Simulation summary

gaseous Ge(O)Me2, name: dimethyloxogermanium by ωB97M-V//ωB97X-D3(BJ) => root-mean-square orbital radius r_rms of the excess electron (relaxed anion) 2.0 angstrom
gaseous AlMe2Cl, name: chlorodimethylaluminium (DMAC) by ωB97M-V//ωB97X-D3(BJ) => root-mean-square orbital radius r_rms of the excess electron (relaxed anion) 2.3 angstrom
gaseous GaMe(nPr), name: methyl(propyl)gallium by ωB97M-V//ωB97X-D3(BJ) => root-mean-square orbital radius r_rms of the excess electron (relaxed anion) 2.2 angstrom
gaseous Sn(SiH3)4, name: tetrakis(silyl)tin by ωB97M-V//ωB97X-D3(BJ) => root-mean-square orbital radius r_rms of the excess electron (relaxed anion) 2.8 angstrom